PBEsol run on Ag2InBS4 (space group I-4) finished: elastic Debye temperature = 249.3 K
PBEsol run on GaPd6Ca2 (space group C2/m) finished: elastic Debye temperature = 273.3 K
r2SCAN run on NiTaSrAs2 (space group F222) finished: elastic Debye temperature = 230.4 K
PBEsol run on In2CuLa (space group Cmcm) finished: elastic Debye temperature = 210.6 K
PBEsol run on AuLa4Br5 (space group C2/m) finished: elastic Debye temperature = 138.7 K
PET-OMAD-S (machine-learned potential) run on Zn4SSe2Te (space group Amm2) finished: elastic Debye temperature = 262.8 K
PET-MAD-S 1.6 (machine-learned potential) run on Ti3HfK4S8 (space group R-3m) finished: elastic Debye temperature = 370.9 K
MACE-MPA-0 (machine-learned potential) run on Al4Ag3Cu3Co4 (space group P-1) finished: elastic Debye temperature = 349.2 K
SevenNet-l3i5 (machine-learned potential) run on Pb2Cd3BaSr2Te8 (space group C2/m) finished: elastic Debye temperature = 136.3 K
r2SCAN run on NiK2Te2 (space group C2/m) finished: elastic Debye temperature = 163.3 K
PBEsol run on BaHAt (space group P4/nmm) finished: elastic Debye temperature = 167.1 K
PBEsol run on AlPt2Y (space group R-3m) finished: elastic Debye temperature = 247.8 K
r2SCAN run on Rb8SeSTe2 (space group P2/m) finished: elastic Debye temperature = 127.3 K
PBEsol run on SnPd5Mg6 (space group Immm) finished: elastic Debye temperature = 297.9 K
PBEsol run on TiNiCuAl (space group Imm2) finished: elastic Debye temperature = 462.5 K
PBEsol run on Zn3NiY (space group P2_1/m) finished: elastic Debye temperature = 266.1 K
PBEsol run on VGeO4 (space group I4_1md) finished: elastic Debye temperature = 725.2 K
PBEsol run on Bi2YLa (space group R-3m) finished: elastic Debye temperature = 198.1 K
PBEsol run on IrInO4 (space group P2/c) finished: elastic Debye temperature = 405.4 K
HSE06 run on Sc3C (space group Immm) finished: elastic Debye temperature = 490.7 K
r2SCAN run on Pd3Ni2CoTi6 (space group Cmmm) finished: elastic Debye temperature = 340.5 K
EAM (force field) run on CuAu5Ag (space group Imm2) finished: elastic Debye temperature = 185.8 K
PBEsol run on Li2AgAsSe4 (space group I-42m) finished: elastic Debye temperature = 160.4 K
LDA run on Ga2SrS4 (space group I422) finished: elastic Debye temperature = 321.7 K
r2SCAN run on Hf3Zr3GaBi2 (space group P-62m) finished: elastic Debye temperature = 276.7 K
PBEsol run on V3C2 (space group Cmcm) finished: elastic Debye temperature = 840.5 K
PBEsol run on AcZnPO (space group P4/nmm) finished: elastic Debye temperature = 301.9 K
PBEsol run on CrZrNb2 (space group Cmmm) finished: elastic Debye temperature = 230.1 K
MACE-MPA-0 (machine-learned potential) run on Zr2Y4As5P (space group Cm) finished: elastic Debye temperature = 375.5 K
PBEsol run on CdCaC4N4S4 (space group C2) finished: elastic Debye temperature = 197.5 K
PBEsol run on Zn2Cd3Se2Te3 (space group R3m) finished: elastic Debye temperature = 192.3 K
PET-OMAD-S (machine-learned potential) run on In6P2As3Sb (space group Pmm2) finished: elastic Debye temperature = 234.9 K